DFT results

Calculations on a regular Si-O bond near the interface of HfO2/SiO2 on Si(110) (1.0 Å into the amorphous SiO2 from interface 1, the upper (110) face of Si against SiO2, total charge 0, reaction: among the atoms of Si-O + H2, a step that breaks H-H and forms O-H and Si-H) with r²SCAN (remark: one path at one site in one model; a more direct path may be much lower; may include a change elsewhere in the stack; not checked against measurements) yield an apparent activation energy relative to the separated neutral site and gas-phase H₂ of 2.23 eV.